DFT results

compound & space group & system & functional & remark & result & experiment \\
\hline
CaIn2As2 & P63/mmc & neutral In-on-Ca antisite, 30-atom cell, from the pure elements & MACE-MPA-0 (machine-learned potential) & - & ΔEf 2.58 eV & - \\
Sn₃CGe₂ & P3m1 & neutral vacancy on the germanium sublattice (site 2 of 2), 24-atom cell, chemical potentials of the pure elements & vdW-DF-C09 & doubtful: it includes the strain energy of another functional's geometry & ΔEf 0.27 eV & - \\
alpha-CdSO₄ (100) surface & Pmn2₁ & slab thickness = 9.9 Å & HSE06@PBE & - & CBM depth below vacuum 4.42 eV & - \\
ordered Sn₀.₃₇₅Si₀.₁₂₅Ge₀.₅ & P4̄3m & - & PET-MAD-S 1.6 (machine-learned potential) & - & formation enthalpy 0.05 eV atom⁻¹ & - \\
CoFeB₂ (100) surface & Pmn2₁ & slab thickness = 7.5 Å & PET-OMat-S (machine-learned potential) & - & specific surface energy 2.97 J m-2 & - \\
CdBa₃F₈ & Pm & lutetium at the barium position (site 1 of 3), 1 of 6 replaced & PBE+D3(BJ) & doubtful: it includes the strain energy of another functional's geometry & ΔE_sub 0.72 eV & - \\
Al₃PAs₂ & P3m1 & - & DFT-PBEsol & - & cell parameter a 3.967 angstrom; lattice constant c 9.716 angstrom; volumetric mass density 3.283 g cm⁻³; mean distance to the closest neighbouring atom 2.412 angstrom; avg. distance from Al to its 4 NNs 2.429 angstrom & - \\
Ti2SiGe3 & C2 & (100) surface, 4.3 Å film & DFT-PBE & - & specific surface energy 1.18 J m-2 & - \\
PtS (101) surface & P4₂/mmc & slab thickness = 9.0 Å & DFT-r2SCAN & - & CBM depth below vacuum 5.06 eV & - \\
SnGeBi3SbTe8 & Cm & - & PBE+D3(BJ) & doubtful: the gap is so narrow that the bands may be inverted & harmonic mean of the directional hole effective masses 0.175 m0 & - \\
MgCd3S2Te2 & R3m & (11-20) surface, 10.8 Å film & DFT-r2SCAN & doubtful: it includes the strain energy of another functional's geometry & specific surface energy 0.29 J m-2 & - \\
Ta2NbRu3 & P4/mmm & (110) surface, 4.3 Å film & PW91 & - & calculated electronic band gap 0.00 eV & - \\
AlMn₂B₂ MAB phase & Cmmm & lead at the aluminum position, 10% Pb doping & DFT-PBEsol & - & density of states within about 0.4 eV of the Fermi energy 0.603 states/eV per atom; degree of spin polarisation around EF 12.04 %; total spin moment per cell 7.3 μ_B; maximum local spin moment 0.459 μ_B & - \\
L10 NiFe & P4/mmm & (110) surface, 8.7 Å film & DFT-r2SCAN & - & E_vac − EF 4.61 eV & - \\
Ge₃SnSi₂N₈ & P1 & - & DFT-PBE & - & volume 11.6 A^3/atom & - \\
CdO & Fm-3m & (001) surface, 7.0 Å film & DFT (LDA) & doubtful & E_vac − EF 5.21 eV & - \\
Al₂Ga₂InSb₅ (112̄0) surface & R3m & slab thickness = 4.4 Å & DFT-PBEsol & - & mean distance to the closest neighbouring atom 2.630 angstrom; slab thickness between the outermost nuclei 3.097 angstrom; minimum nearest-neighbour distance 2.601 angstrom & - \\
SrCaNi4As4 & C2/m & (010) surface, 4.1 Å film & WC & - & E_vac − EF 3.73 eV & - \\
TiZrGe₂Si₂ (100) surface & C2 & slab thickness = 8.7 Å & DFT-r2SCAN & - & E_vac − EF 4.03 eV & - \\
ZnCd₃Te₂S₂ & Cmm2 & - & DFT-PBEsol & - & vL (polycrystal) 3.751 km s⁻¹; transverse acoustic velocity vT in polycrystalline form 1.805 km s⁻¹; θD from the mean sound velocity 199.8 K & - \\
Pt₂Mo & Immm & - & optB88-vdW & doubtful: it includes the strain energy of another functional's geometry & formation enthalpy -0.35 eV atom⁻¹ & - \\
tetragonal SnP & - & - & RPBE & - & density of states within about 0.2 eV of the Fermi energy 0.270 states/eV per atom; average vF 12.60 10⁵ m/s & - \\
GaP (110) surface & - & slab thickness = 7.7 Å & DFT-r2SCAN & - & CBM depth below vacuum 4.15 eV & electron affinity = 3.45 eV (single crystal, (110) face, cleaved surface, approximate preliminary value, photoemission) \\
ZrTi2Cr2N5 & R3m & - & DFT-r2SCAN & - & density of states within about 0.4 eV of the Fermi energy 0.252 states/eV per atom; degree of spin polarisation around EF -16.40 %; maximum local spin moment 2.253 μ_B & - \\